{"compound": "an O dangling bond (backed by one Hf) near the interface of amorphous HfO2 on monolayer WS2", "system": "2.0 Å into the amorphous HfO2 from interface 1", "method": "HSE06+D3(BJ)", "remark": "one site in one model; shallow levels aren't counted", "energetically favoured charge state with the Fermi level at the valence-band maximum of single-layer WS2 [e]": 1, "lowest-energy charge state when the Fermi level is at the conduction band edge of the WS2 monolayer [e]": -1}